| Formula | Symmetry | Case | Functional | Remark | Result |
|---|---|---|---|---|---|
| Cs2YScSe4 | P-3m1 | - | hybrid DFT (HSE06) | - | unit cell dimension a 4.146 angstrom; c 16.55 angstrom; density ρ 4.822 g/cm^3; mean nearest-neighbor separation 3.009 angstrom; smallest first-neighbour distance of scandium 2.783 angstrom; longest Sc bond length in the first coordination shell 2.783 angstrom |
| tetragonal VMnCoGe (vanadium manganese cobalt germanide) | P4mm | - | DFT (r2SCAN) | - | mean atomic volume 11.7 Å³/atom |
| cubic Cs$_{2}$NaZnF$_{6}$ (cesium sodium zinc fluoride) | Fm$\bar{3}$m | -0.5% biaxial strain in the (111) plane | PET-OMAD-S (machine-learned potential) | - | E$_{strained}$ − E$_{unstrained}$ 0.203 meV/atom; half-trace of the in-plane stress tensor (compression negative) -0.389 GPa |
| tetragonal Mn$_{5}$Fe$_{4}$Rh intermetallic | P4/mmm | - | DFT (PBEsol) | - | mean atomic volume 11.2 Å³/atom |
| orthorhombic MgSO | Imm2 | - | MACE-MPA-0 (machine-learned potential) | - | mean atomic volume 14.7 Å³/atom |
| hexagonal scandium phosphate | P6$_{2}$22 | - | hybrid DFT (HSE06) | doubtful | orientationally averaged effective hole mass (harmonic average) 2.455 m0 |
| monoclinic lanthanum zirconate | C2/m | -1.5% biaxial strain in the (001) plane | DFT (r2SCAN) | - | orientationally averaged effective hole mass (harmonic average) 1.638 m0; E$_{strained}$ − E$_{unstrained}$ 4.236 meV/atom; half-trace of the in-plane stress tensor (compression negative) -2.387 GPa |
| monoclinic Fe$_{2}$Co$_{2}$Pt$_{5}$Au$_{3}$ intermetallic | Cm | - | PET-OMat-S (machine-learned potential) | - | lowest ω$_{opt}$(Γ) (< 0 if imaginary) 35.67 cm^-1 |
| Nb3WAl2B2 | P3m1 | - | PET-OMat-S (machine-learned potential) | - | isotropic shear modulus μ (Hill approximation) 96.00 GPa; polycrystalline Young's modulus (Hill) 239.5 GPa; elastic constant C$_{11}$ 262.0 GPa; elastic constant C$_{12}$ 98.80 GPa; elastic constant C$_{13}$ 107.8 GPa; elastic constant C$_{33}$ 270.9 GPa |
| monoclinic YSbCu$_{2}$Te$_{4}$ | P2/m | - | MACE-MPA-0+D3(BJ) (machine-learned potential) | - | mean atomic volume 26.9 Å³/atom |
| orthorhombic CN | Pnnm | - | HSE12s | - | computed E$_{g}$^dir 6.418 eV; orientationally averaged effective hole mass (harmonic average) 0.589 m0 |
| KSbCl4 | C2/m | - | PBEsol+D3 | doubtful: it relaxed to a cell whose proportions differ from the given one's by over 8% | mean atomic volume 27.4 Å³/atom |
| orthorhombic Cd$_{2}$MgSSe$_{2}$ | Imm2 | - | DFT (PBEsol) | - | isotropic shear modulus μ (Hill approximation) 15.93 GPa; polycrystalline Young's modulus (Hill) 43.47 GPa; isotropic Poisson ratio (VRH) 0.364; longitudinal sound speed in the polycrystalline material 4.008 km s⁻¹; v$_{t}$ (polycrystal) 1.853 km s⁻¹ |
| KTlBa2Br6 | R3 | - | DFT (r2SCAN) | - | mean atomic volume 42.8 Å³/atom |
| monoclinic MoPt$_{3}$Ni intermetallic | C2/c | - | DFT (PBEsol) | - | computed energy gap 0.00 eV |
| tetragonal La$_{2}$Rh$_{4}$PdBi$_{3}$ intermetallic | P$\bar{4}$m2 | - | DFT (PBEsol) | - | DOS within ~0.2 eV of E$_{F}$ 0.457 states/eV per atom; isotropic shear modulus μ (Hill approximation) 27.50 GPa; polycrystalline Young's modulus (Hill) 76.27 GPa; elastic constant C$_{11}$ 137.5 GPa; elastic constant C$_{12}$ 104.0 GPa; elastic constant C$_{13}$ 94.30 GPa |
| tetragonal carbon diselenide | P4$_{2}$/mnm | - | M06 | - | computed E$_{g}$^dir 3.873 eV |
| orthorhombic Ni$_{3}$Cu$_{2}$Ga intermetallic | Cmmm | +3% uniaxial strain along [001] | MS0 | - | DOS within ~0.2 eV of E$_{F}$ 0.585 states/eV per atom |
| BaPt2BiSb | P21/m | - | DFT (PBEsol) | - | mean atomic volume 24.6 Å³/atom |
| monoclinic Fe$_{3}$CoNi$_{2}$ intermetallic | C2/m | - | PBEsol+DMFT | - | largest paramagnetic-state d-shell local moment at long times 1.980 Bohr magnetons; instantaneous d-shell moment (maximum over sites) 2.449 Bohr magnetons |
| cubic LiNbRuPb intermetallic | F$\bar{4}$3m | - | DFT (r2SCAN) | - | electron band mass 0.43 m0 |
| zircon-type lutetium arsenate | - | - | HSE06+BSE | - | reflectivity at 589 nm 9.780 %; 589 nm refractive index 1.910 |
| tetragonal TiCoC$_{2}$ (titanium cobalt carbide) | P4/nmm | - | revTPSS | - | DOS within ~0.2 eV of E$_{F}$ 0.558 states/eV per atom |
| triclinic C$_{14}$H$_{12}$Cl$_{6}$Si$_{2}$ | P$\bar{1}$ | +0.5% biaxial strain in the (001) plane | HSE06+D3 | doubtful | electron band mass 2.39 m0 |